DFT results

With HSE06, we obtain for KTcF8 (P4/nmm) a theoretical minimum direct energy gap of 2.59 eV and a theoretical band gap with SOC of 2.54 eV. With r2SCAN, we obtain for Ta5Nb2Co6 (#166) a 5d orbital population per Ta atom (occupied states) of 4.1, an occupied Ta 5d band center relative to the Fermi level of -2.52 eV, a 4d orbital population per Nb atom (occupied states) of 4.4, an occupied Nb 4d band center relative to the Fermi level of -2.43 eV, a 3d orbital population per Co atom (occupied states) of 7.8 and an occupied Co 3d band center relative to the Fermi level of -2.18 eV. With r2SCAN, we obtain for Sc2NiSn6 (Cmmm) a reflectance (λ = 450 nm) of 58 %, a reflectance (λ = 550 nm) of 59 %, a reflectance (λ = 633 nm) of 61 % and a reflectance (λ = 650 nm) of 62 %. With r2SCAN, we obtain for YRu2GeP (#107) an elastic shear modulus of 93.0 GPa, a Young's modulus of 234 GPa, a negative ratio of transverse to axial strain of 0.26, a density of 7.92 g cm⁻³, a bulk modulus (K) of 160 GPa and an A^U of 0.18. Calculations on NpF5 (I4/m) with r2SCAN+rVV10 yield a theoretical band gap Eg of 1.47 eV. With r2SCAN+rVV10, we obtain for C4H6ON2S2 (#2) a 44 component of the elastic stiffness tensor in Voigt notation of 6.3 GPa, a 55 component of the elastic stiffness tensor in Voigt notation of 6.0 GPa, a 66 component of the elastic stiffness tensor in Voigt notation of 7.3 GPa, a 14 component of the elastic stiffness tensor in Voigt notation of -3.3 GPa, a 15 component of the elastic stiffness tensor in Voigt notation of 6.5 GPa and a 16 component of the elastic stiffness tensor in Voigt notation of -6.5 GPa. Calculations on Nb6Mo5Fe (Immm) with r2SCAN yield an average net Bader charge per Nb atom of 0.60 e, an average net Bader charge per Mo atom of -0.60 e and an average net Bader charge per Fe atom of -0.63 e. Calculations on RbAg(SO4)2 (#2) with r2SCAN yield an average Bader volume of Rb of 25.8 Å3, an average Bader volume of Ag of 17.2 Å3, an average Bader volume of S of 3.7 Å3 and an average Bader volume of O of 15.9 Å3.